Calculated properties

monoclinic Ag2Sb2SeS5 (space group Cm), at 3 GPa / r2SCAN+rVV10 (remark: doubtful: the average over energy may be far from the value at the Fermi level itself, and can even change the other way) / density of states N(E) averaged over approximately E_F ± 0.2 eV: 0.487 states/eV per atom